Calculated properties

With DFT (r2SCAN), we obtain for an In atom (with a share of the trapped electrons; neighbours O at 2.08, 2.11, 2.14 and 2.15 Å; nearest metal In at 2.96 Å; 1.88 Å from the defect) at an O vacancy (charge 0; the missing O was bonded to 3 In; nearest metals In at 1.7 Å, In at 1.9 Å, In at 2.0 Å, Zn at 3.1 Å and Zn at 3.4 Å) in amorphous InGaZnO$_{4}$ with a low mass density of 4.75 g cm⁻³ (remark: such values missed their lab check, which had only other elements; a learned potential made the glass) a C_Q(¹¹⁵In) of 124 MHz and a quadrupolar asymmetry parameter η$_{Q}$ of 0.61. Calculations on an In atom (bonded to 6 O at 2.12 to 2.28 Å) (the lower in coupling of 2 such) in indium gallium oxide (amorphous, 2 In per 1 Ga) (quenched, defect-free, sample ID 1) with HSE06 on r²SCAN geometries (remark: such values missed their lab check, which had only other elements; a learned potential made the glass; the sign means little, as η is near 1) yield a C_Q(¹¹⁵In) of -66 MHz.